{"compound": "TaW2Pb", "space_group": "Ama2", "method": "DFT-PBEsol", "enthalpy of formation [eV per atom]": 0.5}
{"compound": "Mg2HfGeO6", "space_group": "R3", "system": "R3 order with 23% unlike pairs", "method": "DFT-r2SCAN", "enthalpy of formation [eV per atom]": -2.9}
{"compound": "Y3IrO", "space_group": "R-3c", "method": "SevenNet-0 (machine-learned potential)", "enthalpy of formation [eV per atom]": -1.5}
{"compound": "thortveitite (Sc2Si2O7)", "space_group": "C2/m", "method": "MS2", "remark": "doubtful: it includes the strain energy of another functional's geometry", "enthalpy of formation [eV per atom]": -3.3}
{"compound": "Ti3TaIn2C2", "space_group": "P3m1", "method": "RPA@r2SCAN", "enthalpy of formation [eV per atom]": -0.7}
{"compound": "Sc3Te4", "space_group": "C2/m", "method": "DFT-r2SCAN", "enthalpy of formation [eV per atom]": -1.5}
{"compound": "Mg8SnSi3O16", "space_group": "Pm", "method": "DFT-PBEsol", "enthalpy of formation [eV per atom]": -2.7}
{"compound": "ZnCd3SeTe3", "space_group": "Amm2", "method": "DFT-r2SCAN", "enthalpy of formation [eV per atom]": -0.6}
{"compound": "NbCu7", "space_group": "Fm-3m", "method": "DFT (LDA)", "remark": "doubtful: it includes the strain energy of another functional's geometry", "enthalpy of formation [eV per atom]": 0.3}
{"compound": "RuPd3Co2", "space_group": "P3m1", "method": "PET-OMat-S (machine-learned potential)", "enthalpy of formation [eV per atom]": 0.1}
{"compound": "SbBiTe3", "space_group": "C2/m", "method": "DFT (LDA)", "remark": "doubtful: it includes the strain energy of another functional's geometry", "enthalpy of formation [eV per atom]": -0.1}
{"compound": "ZrIrSi", "space_group": "Pnma", "method": "TM", "remark": "doubtful: it includes the strain energy of another functional's geometry", "enthalpy of formation [eV per atom]": -1.2}
{"compound": "RuRhP", "space_group": "F-43m", "method": "MS1", "enthalpy of formation [eV per atom]": -0.5}
{"compound": "Pd4In3Sn3", "space_group": "P2/c", "method": "OFR2", "remark": "doubtful: it includes the strain energy of another functional's geometry", "enthalpy of formation [eV per atom]": -0.4}
{"compound": "Hf2CrAg", "space_group": "P4/mmm", "method": "RPA@r2SCAN", "enthalpy of formation [eV per atom]": 0.0}
{"compound": "Zn4ScAlO7", "space_group": "P6_3/mmc", "method": "DFT (LDA)", "remark": "doubtful: it includes the strain energy of another functional's geometry", "enthalpy of formation [eV per atom]": -2.6}
{"compound": "Rb2MgF2I2", "space_group": "I4/mmm", "method": "DFT-PBEsol", "enthalpy of formation [eV per atom]": -2.2}
{"compound": "PuCu2Si2", "space_group": "I4/mmm", "method": "DFT-PBEsol", "enthalpy of formation [eV per atom]": -0.5}
{"compound": "HfMnIr", "space_group": "Imma", "method": "PET-OMat-S (machine-learned potential)", "enthalpy of formation [eV per atom]": -0.6}
{"compound": "HfSn2S6", "space_group": "P-31m", "method": "r2SCAN+rVV10", "enthalpy of formation [eV per atom]": -0.9}
{"compound": "ZrTa2S2Se4", "space_group": "P3m1", "method": "rev-vdW-DF2", "enthalpy of formation [eV per atom]": -1.0}
{"compound": "Mn7Fe", "space_group": "Fm-3m", "method": "MS-PBEl", "remark": "doubtful: it includes the strain energy of another functional's geometry", "enthalpy of formation [eV per atom]": 0.3}
{"compound": "RbK4AgAs2", "space_group": "R-3m", "method": "DFT-PBEsol", "enthalpy of formation [eV per atom]": -0.3}
{"compound": "NaP3O8", "space_group": "C2/m", "method": "DFT-PBEsol", "enthalpy of formation [eV per atom]": -2.2}